Calculated properties

Task: estimate the r2SCAN-D4//ωB97X-D3(BJ) result for the gas-phase dissociative electron attachment e⁻ + Rh(allyl)(CO)2 → Rh(allyl)(CO)⁻ + CO (remark: not checked against measurements).
Answer: 0 K thermochemical threshold energy 1.14 eV

Q: What does CCSD(T)//ωB97X-D3(BJ) give for the gas-phase DEA reaction NbO2(OH) + e⁻ → NbO(OH)⁻ + O (remark: not checked against measurements; some of this molecule's thresholds have a large triples correction; a ground state's spin is unsure)?
A: The 0 K thermochemical threshold energy is 5.77 eV.

Q: What does B2GP-PLYP-D3(BJ)//ωB97X-D3(BJ) give for the gas-phase dissociative electron attachment e⁻ + WO2Me2 → W(O)Me2⁻ + O (remark: not checked against measurements)?
A: The 0 K thermochemical threshold energy is 6.78 eV.

Task: estimate the ωB97M-V//ωB97X-D3(BJ) result for electron attachment to an isolated CF3OCF3 molecule with dissociation into neutral CF3O and the CF3⁻ anion (parent molecule: bis(trifluoromethyl) ether) (remark: not checked against measurements).
Answer: 0 K thermochemical threshold energy 2.74 eV

Task: estimate the CCSD(T)//ωB97X-D3(BJ) result for the electron-impact fragmentation of ReO3(NH2) gas into the cation ReO2(NH2)⁺ and the atomic anion O⁻ (remark: not checked against measurements; some of this molecule's thresholds have a large triples correction).
Answer: 0 K thermochemical threshold energy 13.34 eV

Q: What does PBE0-D3(BJ)//ωB97X-D3(BJ) give for the gas-phase ion-pair formation e⁻ + CF2=CFCH=CH2 → CH2CHCCF2⁺ + F⁻ + e⁻ (parent molecule: 1,1,2-trifluoro-1,3-butadiene) (remark: not checked against measurements)?
A: The 0 K thermochemical threshold energy is 10.14 eV.

Q: What does B2GP-PLYP-D3(BJ)//ωB97X-D3(BJ) give for the gas-phase dissociative electron attachment e⁻ + GaCpMe2 → GaMe2 + Cp⁻ (remark: not checked against measurements)?
A: The 0 K thermochemical threshold energy is 1.22 eV.

Task: estimate the B2GP-PLYP-D3(BJ)//ωB97X-D3(BJ) result for the gas-phase dissociative electron attachment e⁻ + CF2I → CF2⁻ + I (remark: not checked against measurements).
Answer: 0 K thermochemical threshold energy 0.58 eV

Q: What does r2SCAN-D4//ωB97X-D3(BJ) give for electron attachment to an isolated GaH2(OH) molecule with dissociation into neutral GaH2 and the OH⁻ anion (remark: not checked against measurements)?
A: The 0 K thermochemical threshold energy is 2.86 eV.

Task: estimate the B2GP-PLYP-D3(BJ)//ωB97X-D3(BJ) result for the gas-phase dissociative electron attachment e⁻ + HfCl(OMe)3 → Hf(OMe)3⁻ + Cl (remark: not checked against measurements).
Answer: 0 K thermochemical threshold energy 5.07 eV

Task: estimate the ωB97M-V//ωB97X-D3(BJ) result for the gas-phase dissociative ionization e⁻ + Hf(OMe)4(OH2) → Hf(OMe)3(OH2) + OCH3⁺ (rearranged) + 2 e⁻ (remark: not checked against measurements).
Answer: 0 K thermochemical threshold energy 12.32 eV

Task: estimate the PBE0-D3(BJ)//ωB97X-D3(BJ) result for the gas-phase ion-pair formation e⁻ + Ph → C6H4⁺ (SMILES c1ccccc#1) + H⁻ + e⁻ (parent molecule: phenyl radical) (remark: not checked against measurements).
Answer: 0 K thermochemical threshold energy 12.50 eV